Simulation summary

Q: What does r²SCAN give for the (30-34)[1-210] symmetric tilt grain boundary in hcp Ru?
A: The radius of the largest interstitial hole, to the nearest nucleus is 2.23 Å.

Q: What does r²SCAN give for the Σ65 (740)[001] symmetric tilt grain boundary in fcc Al?
A: The radius of the largest interstitial hole, to the nearest nucleus is 2.36 Å.